Calculations on interstitial H in the near-interface region of the Al2O3/GaN(0001) system (in a-Al2O3, 3.7 Å from interface 1 with the Ga face (0001) of GaN, relaxed with 1 O bond(s) at charge +1 and 2 Al bond(s) at charge -1) with hybrid DFT (HSE06) (remark: one site in one model; a metastable level; this method missed its lab check; includes rebonding) yield a trap energy E_T − E_v in GaN band-edge reference, vertical transition 0 → -1 of 3.59 eV, an E(q = -1, geometry of q = 0) − E(q = -1, relaxed geometry) of 2.62 eV and a configuration-coordinate difference ΔQ between the 0 and -1 charge states of 7.0 amu^½ Å.